When RuNi₂Cu(110) (space group No. 123) (slab thickness = 5.4 Å) is calculated with BEEF-vdW (remark: doubtful: it includes the strain energy of another functional's geometry), the specific surface energy is 2.24 J m-2.
We ran DFT (LDA) on Sc₂SnN(112̄0) (space group No. 194) (slab thickness = 4.9 Å) (remark: doubtful: it includes the strain energy of another functional's geometry) and found that its specific surface energy is 1.74 J m-2.
We ran MACE-MPA-0 (machine-learned potential) on the (100) surface of Zr6PtPd (space group I4/mmm) (7.0 Å film) and found that its specific surface energy is 1.46 J m-2.
We ran DFT-PBEsol on the (110) surface of VW2Cr3 (space group P4/mmm) (8.4 Å film) and found that its specific surface energy is 3.46 J m-2.
When the (100) surface of V4Al3 (space group I4/mmm) (7.8 Å film) is calculated with r²SCAN+rVV10 (remark: doubtful: it includes the strain energy of another functional's geometry), the specific surface energy is 2.70 J m-2.
We ran DFT-r2SCAN on Hf₄TaN₄(001) (space group No. 87) (slab thickness = 6.8 Å) and found that its specific surface energy is 1.79 J m-2.
We ran DFT-r2SCAN on Ti₄Co(100) (space group No. 87) (slab thickness = 14.0 Å) and found that its specific surface energy is 2.22 J m-2.
When the (110) surface of Sr2PdAg (space group P4/mmm) (10.6 Å film) is calculated with HISS (remark: doubtful: it includes the strain energy of another functional's geometry), the specific surface energy is 0.49 J m-2.